Computed values

| crystal | symmetry | system | functional | remark | density of electronic states g(E) within roughly 0.4 eV on either side of the Fermi level [states/eV per atom] |
|---|---|---|---|---|---|
| IrCu5Al6 | Pmmm | - | PBEsol | - | 0.237 |
| Ag5Pb2O6 | No. 162 | - | PBE | - | 0.104 |
| ZrTa2C3 | P-3m1 | - | PW91 | - | 0.296 |
| Na2NBr | No. 187 | neutral vacancy on the sodium sublattice (next to 6 Br), 32-atom simulation cell | vdW-DF-C09 | - | 0.329 |
| TiTa3NbC5 | No. 160 | - | PW91 | - | 0.310 |
| Ti8N5 | No. 115 | neutral vacancy on the titanium sublattice (site 3 of 4), 26-atom simulation cell | LDA | - | 0.587 |
| PtCo2NiAl4 | P4/mmm | - | LDA | - | 0.486 |
| LaPd2As2 | No. 139 | - | AM05 | - | 0.355 |
| Rh2Ni3Al10 | No. 123 | - | PBE | - | 0.427 |
| TaMoS2Se2 | No. 156 | neutral vacancy on the tantalum sublattice, 24-atom simulation cell | LDA | doubtful: the average over energy may be far from the value at the Fermi level itself, and can even change the other way | 0.259 |
| Cu | Fm-3m | - | PBEsol | - | 0.329 |
| Ta2W2GeSi7 | Imm2 | - | PBE | - | 0.266 |